Simulation summary

compound	symmetry	system	functional	remark	result
MgTi5 (11-20)	P-6m2	thickness t = 7.3 Å	HISS	-	computed energy band gap 0.00 eV
Ba4Sr8MgIn3	I4mm	-	r²SCAN+SOC	doubtful: it includes the strain energy of another functional's geometry	formation energy referenced to the P4mm phases of BaSr2Mg and BaSr2In -4.798 meV per atom
Mg5Bi	P-62m	(10-10) surface, 4.8 Å film	AM05	-	vacuum work function 2.87 eV
HfGeO4	I41/a	Ti substituting for Hf, 1 in 4	DFT-PBEsol	-	computed largest gap near EF 2.708 eV; computed E_gap (HOMO-LUMO) 2.708 eV
Pd2Au2Ag3 (100)	C2/m	thickness t = 8.8 Å	DFT (r2SCAN)	-	nearest-neighbor distance averaged over all atoms 2.756 Å; vertical distance between the film's topmost and bottommost nuclei 7.837 Å; shortest interatomic distance 2.688 Å
Pd5AuIn2	I4/mmm	neutral Pd vacancy (next to 2 Au, 4 In and 6 Pd), 32-atom cell, μi = μi(pure element)	hybrid DFT (HSE06)	doubtful: it includes the strain energy of another functional's geometry	E_form 1.44 eV
Ta2Ti6Si5Ge3	Pm	Mo substituting for Ta (next to 3 Ge, 5 Si, 2 Ta and 2 Ti), 1 in 4	DFT (r2SCAN)	-	substitutional energy 0.42 eV
Ti4AlSiN2	P-6m2	(11-20) surface, 5.9 Å film	DFT (r2SCAN)	-	nearest-neighbor distance averaged over all atoms 2.146 Å; vertical distance between the film's topmost and bottommost nuclei 4.809 Å; shortest interatomic distance 1.913 Å